β-Si3N4 [P63/m], Se on N's site, on the N site with 3 Si neighbours at a mean 1.73 Å, net spin 1 μB at charge +2 and 0 μB at charge +1, in a metastable form at charge +1 by HSE06 hybrid DFT (remark: such values missed their lab check) → PL FWHM (0 K, electron capture, initial charge +2) 0.61 eV
a-HfO₂ slab with 6.7 surface OH per nm², reaction O-H* + Hf(MeCp)2Me(OMe) → O-Hf(MeCp)2(OMe)* + CH4 (Hf(MeCp)2Me(OMe) = methoxo(methyl)bis(methylcyclopentadienyl)hafnium) at a full inhibitor layer of butanethiol (bound by BuSH + OH* → C4H9S* + H2O; 3.3 per nm²), less one molecule per cell,, at a gas pressure of 10 Pa, in a 1.19 nm² simulation cell by transition-state theory on optB88-vdW//r²SCAN+rVV10 (remark: not checked against measurements; one patch of a glass that a learned potential made; with estimated vibrations) → log10(k/s⁻¹) from the adsorbed state at 250 °C 4.5
isolated neutral W–Pt atom pair, lowest electronic state found, relative to the separated-atom limit by scalar-relativistic LDA (remark: not checked against measurements) → two-body interaction energy at 0.45 Å separation 7581.1 eV, two-body interaction energy at 0.5 Å separation 5321.7 eV, two-body interaction energy at 0.6 Å separation 2690.1 eV, two-body interaction energy at 0.7 Å separation 1469.9 eV, two-body interaction energy at 0.8 Å separation 837.5 eV, two-body interaction energy at 0.9 Å separation 490.3 eV
boron nitride (BN) [F-43m, no. 216], Zn replacing B at the coherent twin interface with (111) twin plane, rotation twin, q = -1 by PBEsol on r²SCAN geometries (remark: not checked against measurements) → dopant segregation energy at the site closest to the fault plane, taken from the side of the polar fault with the lower dopant energy, negative values meaning segregation is favored -0.142 eV